Computed values

According to DFT (PBEsol), Ba2Mg2OSb2 [P63/mmc] has a formation energy of -1.42 eV per atom. At the DFT (r2SCAN) level, AsB5P3Sb [R3m] shows a formation energy of -0.14 eV per atom. At the DFT (PBEsol) level, CuLaYZn [P4mm] shows a formation energy of -0.23 eV per atom. At the DFT (LDA) level, Y2Si [Cmcm] (remark: doubtful: it includes the strain energy of another functional's geometry) shows a formation energy of -0.58 eV per atom. According to DFT (LDA), Br6CdCsIn [P312] has a formation energy of -1.34 eV per atom. According to r2SCAN+rVV10, Al4AsGa3P6 [R3m] has a formation energy of -0.62 eV per atom. At the DFT (r2SCAN) level, B6Ta2W [R-3m] shows a formation energy of -0.47 eV per atom. According to hybrid DFT (HSE06), Nb3Ru [Fm-3m] has a formation energy of -0.29 eV per atom.